Calculated properties

Formula  Space group  Theory  Mixing energy relative to BaZrO3 and BaPbO3 in the Pm-3m structure [meV per atom]
Ba2ZrPbO6  P4/mmm  SevenNet-0 (machine-learned potential)  -1.597